DFT results

Q: What does DFT (r2SCAN) give for trigonal ZnGaPS [P3m1]?
A: The V/N is 20.0 Å^3/atom.

Task: estimate the r2SCAN+rVV10 result for triclinic Tl2SiTe3 [P-1].
Answer: bulk modulus K 17 GPa